Computed values

Hf2Au2In (space group No. 136) was studied in HSE06, where its theoretical bandgap equals 0.0 eV. The (11-20) surface plane of YCuSi (space group No. 187) (d_slab = 8.1 Å) was studied in HSE06 (remark: doubtful: it includes the strain energy of another functional's geometry), where its surface formation energy equals 1.6 J/m². Within HSE12, the (101) surface of SrGaAlSe4 (space group P4/nbm) (12.0 Å film) is found to have a VBM depth below vacuum of 6.6 eV. The (100) surface plane of Ga2I3 (space group No. 14) (d_slab = 12.8 Å) was studied in PBEsol, where its theoretical E_g (direct) equals 2.105 eV. Within MACE-MPA-0 (machine-learned potential), Ir2Co3PtAl2 (space group No. 47) is found to have a cell volume per atom of 13 Å³/atom. Sr2SiO4 (space group No. 70) was studied in MACE-MPA-0 (machine-learned potential), where its cell volume per atom equals 16 Å³/atom. A neutral sulfur vacancy (V_S) in Nb4B2SnS (space group No. 187) (calculated in a cell of 32 atoms) was studied in PBEsol, where its density of electronic states g(E) within roughly 0.4 eV on either side of the Fermi level equals 0.452 states/eV per atom. A neutral mercury vacancy (V_Hg) in Hg2NbF6 (space group No. 162) (27-atom simulation cell, with respect to the elemental phases) was studied in r2SCAN+SOC (remark: doubtful: it includes the strain energy of another functional's geometry), where its formation energy E_f equals 0.3 eV. A phosphorus-for-tellurium substitution (P_Te) in ZrInTe (space group No. 129) (1 out of 8) was studied in PBEsol, where its ΔE_sub equals 0.4 eV. The (110) surface plane of La2PdGa (space group No. 123) (d_slab = 5.1 Å) was studied in LDA, where its density of electronic states g(E) within roughly 0.2 eV on either side of the Fermi level equals 1.175 states/eV per atom. Within PBEsol+SOC, the (11-20) surface plane of NdAlH6 (space group No. 166) (d_slab = 15.7 Å) (remark: doubtful: differences from other cells or methods may come from unequal k-meshes, smearings or other settings) is found to have a maximum absolute site-resolved orbital moment m_orb of 1.740 μ_B. WNiP (space group No. 157) was studied in TM, where its density of electronic states g(E) within roughly 0.4 eV on either side of the Fermi level equals 0.584 states/eV per atom. A neutral cadmium antisite on the zinc site (Cd_Zn) (site 2 of 2) in BeCdZn2S4 (space group No. 160) (calculated in a cell of 32 atoms) was studied in r2SCAN, where its average outward breathing displacement of the defect's nearest neighbours equals 0.140 angstrom and its greatest distance moved by any host atom equals 0.144 angstrom. IrFe4Ru4 (space group I4/mmm) was studied in PET-OMat-S (machine-learned potential), where its B_0 equals 250 GPa. A neutral nitrogen interstitial defect (N_i) in PtPd5 (space group No. 12) (36-atom host supercell, Pt-rich regime) was studied in optB88-vdW (remark: doubtful: it includes the strain energy of another functional's geometry), where its formation energy E_f equals 1.9 eV. The (11-20) surface plane of Hf2InC (space group No. 160) (d_slab = 8.2 Å) was studied in PBEsol, where its electron work function equals 3.4 eV. A chlorine-for-oxygen substitution (Cl_O) (next to 2 Mo) in La2Mo2O7 (space group No. 141) (1 out of 28) was studied in PBEsol, where its density of electronic states g(E) within roughly 0.4 eV on either side of the Fermi level equals 0.296 states/eV per atom, its near-E_F spin polarization equals 66.27 %, its total magnetic moment per cell equals 16.98 μ_B and its maximum site-projected spin moment equals 1.330 μ_B. The (11-20) surface of CoAu2CuSn4 (space group P3m1) (10.3 Å film) was studied in r2SCAN, where its average nearest-neighbor distance equals 2.600 angstrom, its separation of the film's two opposite outermost atomic planes equals 8.645 angstrom and its minimum nearest-neighbour distance equals 2.455 angstrom. The (010) surface of Pd2NiTe6 (space group C2/m) (4.0 Å film) was studied in r2SCAN, where its surface formation energy equals 0.4 J/m². Within rVV10, an isolated sheet of Hf2PtSe4Te2 (space group No. 8) (2-layer) (remark: doubtful) is found to have a VBM depth below vacuum of 4.9 eV. Sc3Fe4Ge2Si2 (space group No. 71) was studied in r2SCAN (remark: not the ground state), where its density of electronic states g(E) within roughly 0.4 eV on either side of the Fermi level equals 0.595 states/eV per atom, its near-E_F spin polarization equals -29.21 % and its maximum site-projected spin moment equals 2.455 μ_B. Mg3Sc3Pd2Au (space group P-62m) was studied in HSE06 (remark: doubtful: it includes the strain energy of another functional's geometry), where its E_f equals -0.7 eV/atom. A neodymium-for-lanthanum substitution (Nd_La) in rhombohedral LaGaO3 (25% Nd substitution) was studied in mTASK (remark: doubtful), where its theoretical width of the largest electronic gap close to E_F equals 1.542 eV. In experiments on undoped LaGaO3 (orthorhombic perovskite, Pnma), the band gap is 4.4 eV. Within HSE06+D3, a sheet of TiSnPtS6 (space group R3) (4 layers) (remark: doubtful: the cells may differ in a second way, such as a distortion that only some of them made, so their differences needn't come from the stated change) is found to have a theoretical E_g (direct) of 1.843 eV.